HSE06 hybrid DFT gives a neutral Al interstitial in In3AlP2Sb2 (Fmm2) (32-atom cell) a computed largest spacing between adjacent energy levels near the Fermi level of 0.291 eV and a computed energy gap between occupied and unoccupied states of 0.000 eV. DFT (PBEsol) predicts that an Ir2MnTe6(010) slab (C2/m) (film thickness 5.9 Å) has an E_surf of 1.01 J m-2. HSE06 hybrid DFT predicts that the (100) surface of Na2ZnSiSe4 (I-4) (10.0 Å film) has a computed smallest direct gap of 3.251 eV. r²SCAN+rVV10 gives a tellurium dopant on an aluminum site in 2H-AlCuO2 (sublattice concentration 1/8) an energy of substitution of 11.75 eV. r²SCAN+rVV10 gives a gallium dopant on a germanium site in CdGeO3 perovskite (Pnma) (sublattice concentration 1/8) (remark: doubtful: the moment doesn't fit the electron count, so bands are partly filled on this k-mesh) a total spin moment ms of the cell of 0.585 Bohr magnetons and a largest atomic spin magnetic moment of 0.032 Bohr magnetons. r2SCAN meta-GGA gives a gold dopant on a cobalt site in CoMoTiV (P4mm) (sublattice concentration 1/8) an electronic density of states near the Fermi level (within about 0.4 eV) of 0.902 states/eV per atom. HSE06 hybrid DFT gives the (100) surface of Pb3Sn2SSe4 (I4/mmm) (4.2 Å film) an EA of 3.17 eV. r2SCAN meta-GGA predicts that a sulfur dopant on an oxygen site (site 1 of 3) in FFeO3Se (P2_1/c) (sublattice concentration 1/24) (remark: not the ground state) has a computed largest spacing between adjacent energy levels near the Fermi level of 1.156 eV and a computed energy gap between occupied and unoccupied states of 1.156 eV. PET-OMat-S (machine-learned potential) predicts that ordered FePd2Se1.5S0.5 (Cm) has a heat of formation of -0.27 eV per atom. r²SCAN+D3(BJ) predicts that an ultrathin sheet of ordered InSe0.75S0.25 (Pm) (1L) has a computed smallest direct gap of 2.153 eV. HSE06 hybrid DFT gives a Pd5Pt(010) slab (C2/m) (film thickness 8.2 Å) a computed electronic band gap of 0.00 eV. PET-OMat-S (machine-learned potential) gives Ni5O8 (C2/m) (remark: not the ground state) a mean atomic volume of 9.8 Å3/atom.